Calculated properties

| crystal | symmetry | system | experiment | functional | result |
|---|---|---|---|---|---|
| Zn2PdRu | Pmm2 | - | - | DFT (LDA) | maximum first-shell Pd–neighbour separation r_max 2.774 Å |
| rhombohedral bismuth ferrite | R3c | at 15 GPa | BiFeO3 (perovskite): saturation moment per atom 0.01 μB (in a saturating field, 5 K, weak ferromagnetism of canted antiferromagnet, epitaxial film, SQUID magnetometry) | DFT-PBE | magnetic moment 0.00 μ_B/atom |